Zn5Al2S8 (I-4m2), at T = 600 K by r²SCAN → cubic forces at classical thermal displacements percent of harmonic 26, four phonon percent of heat carrying phonons scattering 15, tunnelling percent of conductivity 4